Formula; Case; Functional; Remark; Result
alpha-cristobalite SiO2 (101) surface carrying 4.9 × 10¹⁴ single silanols/cm²; "band of the skeletal bend at CH bonded to two C and Hf (mixed with the bend of CH bonded to two C and Hf; skeletal bend at Hf bonded to five C, N and two O; the higher in wavenumber of 2 such; 2 modes per cell) at the reacting site before the step O-Hf(C5H5)(NMe2)(OH)* + H2O → O-Hf(C5H5)(OH)2* + HNMe2 (earlier: HfCp(NMe2)3 binds at O-H and loses NMe2 as HNMe2, then H2O replaces the grafted group's NMe2 with OH, releasing HNMe2), cell area 1.6 nm²"; DFT-PBEsol; "not checked against measurements; rough, from few k-points"; infrared intensity (per cell, summed over both in-plane directions) 1.3 km/mol
(-111)-oriented monoclinic HfO2 after surface hydroxylation (2.3 × 10¹⁴ terminal and 2.3 × 10¹⁴ bridging OH groups/cm²); "Cl atom (bonded to Ta; Cl-Ta 2.32 Å; one of 2 alike) of intact adsorbed TaCl5, coverage 0.76 × 10¹⁴ cm⁻²"; r2SCAN ΔSCF on r2SCAN+rVV10 geometries; "not checked against measurements; a bond of the surface opens"; "core-level Cl 2p3/2 binding-energy shift (relative to Cl bonded to Ta in gaseous TaCl5, a mean over 5 such atoms) -1.89 eV; initial-state part of the Cl 2p3/2 shift (relative to Cl bonded to Ta in gaseous TaCl5, a mean over 5 such atoms) -0.80 eV; final-state (screening) part of the Cl 2p3/2 shift (relative to Cl bonded to Ta in gaseous TaCl5, a mean over 5 such atoms) -1.09 eV"